First-principles data

Crystal; Symmetry; Case; Theory; Remark; γ_usf, relaxed parallel as well as perpendicular to the slip plane [mJ/m²]
GaAs; No. 216; slip by 1/2[1-10] on the (111) plane, in the glide set; HSE06 on r²SCAN geometries; not checked against measurements; 1341